With r2SCAN, we obtain for Ca2HfZrO6 (P42/n) a theoretical lowest direct bandgap of 4.63 eV.
With r²SCAN+rVV10, we obtain for hexagonal MnSb (10-10) on a cubic MgO (100) substrate a shortest distance across the interface of 3.03 angstrom and an interface dipole Δ of 0.477 eV.
With r2SCAN, we obtain for RuW6C7 (P-6m2, hexagonal) a shear modulus G of 267 GPa and a modulus of elasticity of 655 GPa.
Experiment gives the interface of Si with SrTiO3 a conduction band offset of 0 eV (in size, photoemission). Experiment gives the interface of SrTiO3 with Si a valence band offset of 2.1 eV (Si's edge is the higher). With r²SCAN+rVV10 with HSE06 band edges, we obtain for a cubic SrTiO3 (100)/cubic Si (100) junction a valence-band edge of SrTiO3 above that of Si of -2.77 eV and a conduction-band edge of SrTiO3 above that of Si of -0.552 eV.
With HSE06+SOC, we obtain for In0.3125Ga0.6875As0.75Sb0.25/In0.125Al0.625Ga0.25As0.375Sb0.625 on InP(001) a conduction-band edge of In0.125Al0.625Ga0.25As0.375Sb0.625 above that of In0.3125Ga0.6875As0.75Sb0.25 of 0.843 eV, a valence-band edge of In0.3125Ga0.6875As0.75Sb0.25 above that of In0.125Al0.625Ga0.25As0.375Sb0.625 of -0.0148 eV, a theoretical E_g(In0.3125Ga0.6875As0.75Sb0.25) of 0.495 eV and a theoretical E_g(In0.125Al0.625Ga0.25As0.375Sb0.625) of 1.32 eV.
Calculations on cubic BaF2 (111) on a rhombohedral KLaO2 (10-14) substrate, lattice match 2 with r²SCAN+rVV10 yield a work of separation W_sep of 0.529 J/m², a shortest distance across the interface of 2.57 angstrom and an interface dipole Δ of 0.496 eV.
Calculations on tetragonal CuMnAs (110) on a hexagonal AlN (0001)B substrate, lattice match 2 with r²SCAN+rVV10 yield a shortest distance across the interface of 1.94 angstrom.
Calculations on hexagonal AlN (10-10) on a monoclinic Nb2O5 (001) substrate, lattice match 2 with r²SCAN+rVV10 yield a work of separation W_sep of 1.60 J/m², a shortest distance across the interface of 1.78 angstrom and an interface dipole Δ of -0.145 eV.
Calculations on a rhombohedral LaCuO3 (10-14) contact to cubic SrTiO3 (110) with r²SCAN+rVV10 with HSE06 band edges (remark: this method failed a lab check: a barrier's change between two metals on one substrate) yield a Schottky barrier height for electrons of 1.86 eV and a Schottky barrier height for holes of 1.47 eV.
With r2SCAN, we obtain for Cr3VTa2 (P63/mmc, hexagonal) a net magnetic moment μ of 0.0 μB per atom.
Calculations on the (120) surface of SnGa4ZnBeGeP8 (Pmn21, orthorhombic) with r2SCAN yield an IP of 5.5 eV.
Calculations on tetragonal Mo5Ge3 (100) on a tetragonal RbAlF4 (001) substrate with r²SCAN+rVV10 yield a shortest distance across the interface of 2.45 angstrom and an interface dipole Δ of 2.38 eV.
With r²SCAN+rVV10 with HSE06 band edges, we obtain for a cubic Al (100) contact to orthorhombic Sr3Sn2O7 (100) (remark: this method failed a lab check: a barrier's change between two metals on one substrate) a Schottky barrier height for electrons of -0.253 eV and a Schottky barrier height for holes of 4.38 eV.
Calculations on the TiO2-terminated BaTiO3 (001) (cubic perovskite structure)/Cu (001) interface with r²SCAN+rVV10 yield an interlayer distance at the interface of 2.02 angstrom.
With r²SCAN+rVV10, we obtain for cubic Au (111) on a cubic NaI (100) substrate, lattice match 2 a shortest distance across the interface of 3.10 angstrom and an interface dipole Δ of 0.986 eV.
With r²SCAN+rVV10 with HSE06 band edges, we obtain for a hexagonal GaN (11-20)/orthorhombic MoO3 (100) junction a valence-band edge of GaN above that of MoO3 of 2.33 eV and a conduction-band edge of GaN above that of MoO3 of 2.32 eV.
With r2SCAN, we obtain for ScLaSrSiO6 (F-43m, cubic) a ρ of 5.74 g/cm3, an energy relative to competing phases of 85 meV/atom and an E_coh of 6.64 eV atom⁻¹.
Calculations on a cubic GaSb (110)/monoclinic NdSe2 (100) junction with r²SCAN+rVV10 with HSE06 band edges (remark: 4f levels left out) yield a valence-band edge of GaSb above that of NdSe2 of 0.687 eV and a conduction-band edge of GaSb above that of NdSe2 of 0.858 eV.
Calculations on cubic LuMg (111) on a hexagonal BaAgP (0001) substrate with r²SCAN+rVV10 (remark: this method failed a lab check: work of separation) yield a work of separation W_sep of 1.67 J/m².
With r2SCAN, we obtain for TiAl5O9 (P-1, triclinic) (non-spin-polarized) a ρ of 4.09 g/cm3 and an E_coh of 6.47 eV atom⁻¹.
Calculations on PbTiO3/CaSnO3 on LaAl0.5Ga0.5O3(001) with a dielectric-dependent hybrid+SOC yield a valence-band edge of PbTiO3 above that of CaSnO3 of 2.10 eV, a theoretical E_g(PbTiO3) of 2.24 eV and a theoretical E_g(CaSnO3) of 5.40 eV.
With r²SCAN+rVV10 with HSE06 band edges, we obtain for a monoclinic SrBiO3 (10-1)/cubic GaSb (110) junction a valence-band edge of SrBiO3 above that of GaSb of -1.19 eV and a conduction-band edge of SrBiO3 above that of GaSb of -0.710 eV.
With r²SCAN+rVV10, we obtain for cubic Fe (100) on a cubic KMgF3 (100) substrate a shortest distance across the interface of 2.36 angstrom and an interface dipole Δ of 1.46 eV.
Calculations on Zn4TeS3 (I-42m, tetragonal) with DD-r²SCANH with spin-orbit coupling yield a theoretical band gap of 3.0 eV.